Calculated properties

According to r2SCAN+rVV10, perovskite-type BaTiO3 in which lanthanum replaces 1 of the barium atoms and scandium replaces 1 of the titanium atoms in 8 formula units (one quasi-random cell, stress-free) (remark: not checked against measurements) has a relative energy ΔE referenced to 0.875 perovskite BaTiO3 and 0.125 perovskite LaScO3 of -14.9 meV per formula unit.